DFT results

r²SCAN+rVV10 gives CdIn2I4 (P21) a pressure coefficient of the mean refractive index of 122.69 10⁻³ per GPa, a maximum stress-optic coefficient of 112.82 per TPa, a highest AO figure of merit for longitudinal acoustic waves of 459.2 10⁻¹⁵ s³/kg and a maximum n⁷p²/(ρv) for Brillouin scattering of 4623.9 10⁻⁹ m² s/kg. r²SCAN+rVV10 predicts that Cs2TeS2 (Cmc21) has a pressure coefficient of the mean refractive index of 103.07 10⁻³ per GPa, a maximum stress-optic coefficient of 99.38 per TPa, a highest AO figure of merit for longitudinal acoustic waves of 365 10⁻¹⁵ s³/kg and a maximum n⁷p²/(ρv) for Brillouin scattering of 6025.8 10⁻⁹ m² s/kg. r²SCAN+rVV10 predicts that NaAlI4 (P212121) has a pressure coefficient of the mean refractive index of 90.79 10⁻³ per GPa, a maximum stress-optic coefficient of 42.07 per TPa, a highest AO figure of merit for longitudinal acoustic waves of 158.1 10⁻¹⁵ s³/kg and a maximum n⁷p²/(ρv) for Brillouin scattering of 818.1 10⁻⁹ m² s/kg. r²SCAN+rVV10 predicts that rhombohedral KIO3 (R3m) has a pressure coefficient of the mean refractive index of 45.12 10⁻³ per GPa, a maximum stress-optic coefficient of 40.75 per TPa, a highest AO figure of merit for longitudinal acoustic waves of 109.7 10⁻¹⁵ s³/kg and a maximum n⁷p²/(ρv) for Brillouin scattering of 2235.1 10⁻⁹ m² s/kg.